Crystal	Symmetry	Case	Functional	Remark	Mean electron effective mass [m_e]
Al₃BNP₃	Cm, monoclinic	-	mBEEF	-	0.24
MoSrSe₄	I4₁/amd, tetragonal	-	LAK	-	0.53
AlGaTe₃	Cmc2₁, orthorhombic	-	r²SCAN+D3(BJ)	doubtful	0.27
C₂H₂Cl₄	P2₁/c, monoclinic	-	rMS-RPBEl	doubtful	7.66
Cs3KAg2As2	Pm	-	HSE06 hybrid DFT	-	0.32
rhombohedral BN	-	external pressure of 6 GPa	BEEF-vdW	-	0.49
Pb₅Se₂I₆	C2/m, monoclinic	-	r²SCAN+rVV10	-	0.45
TaMg₂N₃	C2/c, monoclinic	uniaxially strained by +1.5% along [010]	DFT-LDA	-	0.58
C₄H₃F₂N	Pbca, orthorhombic	external pressure of 3 GPa	rVV10	-	0.66
Mo₂ZrO₈	P3̄m1, trigonal	+2% uniaxial deformation along [112̄0], cell otherwise fixed	rev-vdW-DF2	-	0.85
Ba3ZnP2O	P4/mmm	-	MS-B86bl	-	0.51
HP1-SiS2	P21/c	-	r²SCAN+D3(BJ)	-	0.56